HSE06 hybrid DFT run on tetragonal F5 Mo1 Na2 [P4/mmm, tetragonal] (remark: not the ground state; without LO-TO splitting) finished: ω_max(Γ) = 635 cm⁻¹